Calculated properties

bilayer of boron phosphide on MoSSe (S-Mo-Se from the bottom) in AbA Ab stacking, registry given bottom first, anions in caps, strained to a shared lattice constant a | rev-vdW-DF2 (remark: not checked against measurements; sensitive to the choice of valence shells) | energy relative to AbA Bc stacking 46.64 meV per unit cell | van der Waals gap (distance between facing atomic planes) 3.681 Å